## BaCuSeF [P4/nmm]
DFT (LDA) results
hole eff. mass (directional harmonic avg.): 0.614 m_0

## NaSb<sub>2</sub>NbO<sub>6</sub> [P4mm, #99]
optB86b-vdW results
hole eff. mass (directional harmonic avg.): 1.132 m_0

## W<sub>2</sub>Mo<sub>2</sub>SSe<sub>7</sub> [Cm, #8], +0.75% (100) biaxial strain
PBE+D3(BJ) results
hole eff. mass (directional harmonic avg.): 0.828 m_0
total energy per atom referenced to zero strain: 1.574 meV per atom
mean biaxial stress (tension positive): 1.706 GPa

## SnGeSi<sub>2</sub>O<sub>8</sub> [Imm2, #44], +2% (001) biaxial strain
DFT-PBEsol results
hole eff. mass (directional harmonic avg.): 1.404 m_0
total energy per atom referenced to zero strain: 7.685 meV per atom
mean biaxial stress (tension positive): 6.710 GPa

## KSrCO<sub>3</sub>F [P-6m2, #187], +3% strain applied along the [0001] axis
DFT (LDA) results
remark: doubtful
hole eff. mass (directional harmonic avg.): 1.587 m_0

## B2NP [P-6m2], at 2 GPa
r2SCAN+D3(BJ) results
hole eff. mass (directional harmonic avg.): 0.112 m_0

## SnSiSe<sub>4</sub> [C2, #5], -4.5% equibiaxial strain in (010), other strain components zero
DFT-PBE results
remark: doubtful
hole eff. mass (directional harmonic avg.): 0.890 m_0

## yttrium orthoaluminate [Imma, #74], +2% (001) biaxial strain
DFT-PBE results
remark: doubtful
hole eff. mass (directional harmonic avg.): 1.872 m_0

## ScGaO<sub>3</sub> [Cm, #8], -2.4% (010) biaxial strain
rVV10 results
remark: doubtful
hole eff. mass (directional harmonic avg.): 1.992 m_0

## Zn<sub>3</sub>S<sub>2</sub>Te [P3m1, #156]
DFT-r2SCAN results
hole eff. mass (directional harmonic avg.): 0.292 m_0

## chalcopyrite beryllium silicon nitride, +0.8% strain applied along the [001] axis
mBJ results
remark: doubtful
hole eff. mass (directional harmonic avg.): 0.793 m_0

## W<sub>3</sub>MoSe<sub>8</sub> [P-6m2, #187]
PBE+D3(BJ) results
hole eff. mass (directional harmonic avg.): 0.872 m_0

## silicon dioxide [Ima2, #46], -1% (001) biaxial strain
DFT-PBEsol results
remark: doubtful
hole eff. mass (directional harmonic avg.): 3.687 m_0

## GeHfO<sub>4</sub> [P2<sub>1</sub>, #4]
DFT-PBE results
remark: doubtful
hole eff. mass (directional harmonic avg.): 2.897 m_0

## Al<sub>3</sub>PAs<sub>2</sub> [Imm2, #44], -1% strain applied along the [010] axis
DFT (LDA) results
hole eff. mass (directional harmonic avg.): 0.276 m_0
total energy per atom referenced to zero strain: 0.810 meV per atom
tension-positive uniaxial stress: -1.212 GPa

## Ba3O2Se [I4/mmm]
DFT (LDA) results
remark: doubtful
hole eff. mass (directional harmonic avg.): 0.389 m_0